DFT results

According to DFT-r2SCAN, HfTa3In8 [I4/mmm] (remark: doubtful) has a formation energy referenced to the P4/mmm phases of HfIn2 and TaIn2 of -2.844 meV per atom.